DFT results

1. Ge(111) with a monolayer of H (one on each outermost Ge atom), etch step Cl2(g) → Cl (on a further Ge) + Cl (on a further Ge), with the surface's Ge-Ge and Ge-Ge parted, and Ge-H formed (the first reaction of Cl2 near the Ge-Ge back bond of (*Ge)2GeCl2; once the site has reacted with 1 HCl), cell area 1.25 nm²: r2SCAN+rVV10 outward dipole moment of the cell at the TS relative to the unreacted surface -0.64 e Å, Hirshfeld (stockholder) charge of the reacting germanium atom in the activated complex 0.03 e, outward dipole moment of the cell with the products adsorbed, relative to the unreacted surface -0.23 e Å
2. dissociation of adsorbed CCHCHCCHC into adsorbed CHCCHCHC and adsorbed carbon on the Mo/Si-terminated tetragonal MoSi<sub>2</sub>(110) surface: harmonic transition-state theory on r2SCAN+rVV10//rev-vdW-DF2 (remark: the same calculation in rev-vdW-DF2 missed its lab check on barriers) log10 of the forward rate constant in s⁻¹ at 200 °C -4.2, log10 of the forward rate constant in s⁻¹ at 300 °C -1.1, log10 of the forward rate constant in s⁻¹ at 400 °C 1.2, log10 of the reverse rate coefficient in s⁻¹ per surface site at 300 °C, for unit coverages of the reacting species -1.5
3. amorphous Ga-Zn mixed oxide with a molar Ga-to-Zn ratio of 2:1, H atom (neighbours Ga at 1.60 Å (which has 4 O), Zn at 1.79 Å (3 O); nearest O at 2.38 and 2.43 Å) at an O vacancy holding two H (charge 0; as two H on metals; the missing O was bonded to 2 Ga and 2 Zn; nearest metals Zn at 1.7 Å, Ga at 2.0 Å, Ga at 2.2 Å, Zn at 2.4 Å and Zn at 3.5 Å): LAK on r2SCAN geometries (remark: such values missed their lab check, which had only other elements; a learned potential made the glass) ²H C_Q 0.093 MHz, EFG asymmetry parameter η 0.03
4. Pt2Si in I4/mmm, free-standing 2.96 nm thick (101) film, 27 atomic layers, both faces Pt-terminated and cut 0.82 Å above the next Si layer: RPBE on rescaled r2SCAN geometries (remark: this method missed its lab check on elements' work functions) workfunction ϕ 4.84 eV